Simulation summary

| formula | symmetry | system | theory | remark | result |
|---|---|---|---|---|---|
| (110) ordered Hf0.2Ti0.8C surface | #139 | 4.4 Å thick film | DFT-HSE06 | doubtful: it includes the strain energy of another functional's geometry | surface energy γ 1.85 J m-2 |
| Rh2Co3Ni | P3m1 | (11-20) surface, 7.7 Å film | DFT-HSE06 | - | total magnetic moment per atom 1.57 Bohr magnetons per atom |
| cubic Laves phase NbCo2 | - | Bi_Nb, 1/8 substitution | DFT-PBEsol | - | density of states within about 0.4 eV of the Fermi energy 1.448 states/eV per atom |
| BaNiGe | P4/nmm | (101) surface, 11.3 Å film | BEEF-vdW | - | density of states within about 0.2 eV of the Fermi energy 0.806 states/eV per atom |
| Cr2RhN | P-6m2 | neutral N vacancy, 36-atom cell, from the pure elements | r2SCAN+rVV10 | - | formation enthalpy 3.09 eV |
| Hf5ZrVN7 | #160 | - | SevenNet-0 (machine-learned potential) | not the ground state | bulk modulus B_0 267 GPa |
| Mg5IrPd4 | #123 | - | DFT-r2SCAN | - | cell volume per atom 15.5 Å^3/atom |
| Mg2Fe3P | #166 | Zn_Fe, 1/12 substitution | DFT-HSE06 | not the ground state | density of states within about 0.4 eV of the Fermi energy 0.297 states/eV per atom; spin polarization near E_F -17.83 %; net magnetic moment of the simulation cell (spin only) 30.64 μB; max. atomic spin moment m_s 3.060 μB |
| BaTlAs | #156 | - | DFT-r2SCAN | - | average electron effective mass 0.32 m_0 |
| Ba3Mg6Cu2AgIn3 | #42 | - | DFT-PBEsol | - | cell volume per atom 26.3 Å^3/atom |
| (10-10) Cu2Al surface | #164 | 3.6 Å thick film | DFT-PBEsol | - | surface energy γ 1.79 J m-2 |
| Hf4Ta4GaSi3 | #3 | - | HISS | - | density of states within about 0.4 eV of the Fermi energy 0.377 states/eV per atom |